DFT results

Crystal & Symmetry & Theory & Modulus of rigidity [GPa] & Young's modulus [GPa] & Poisson ratio & D_calc [g/cm3] & Bulk modulus of elasticity [GPa] & Universal elastic anisotropy index \\
\hline
Sr2In2Sn3 & C2/m & r2SCAN & 21.6 & 54.9 & 0.27 & 5.95 & 39.1 & 0.32 \\
HfCu6Al6 & Immm & r2SCAN & 86.7 & 215 & 0.24 & 6.71 & 138 & 0.13 \\